Computed values

A Cl atom (bonded to W; accepting an H bond from O; one of 2 alike) of intact adsorbed WCl6 on hydroxyl-covered monoclinic HfO2(-111) with OH densities of 2.3 nm⁻² (terminal) and 2.3 nm⁻² (bridging) (coverage 0.76 per nm²) was studied in r²SCAN ΔSCF on r²SCAN+rVV10 geometries (remark: its lab check passed, but had no case like this; at best metastable, as a reacted form is lower; a bond of the surface opens; less sure, as electrons probably drifted into a level that the hole pulls down), where its E_B(Cl 2p3/2) (adsorbate-free surface E_vac = 0, calibrated to one experimental line) equals 204.14 eV.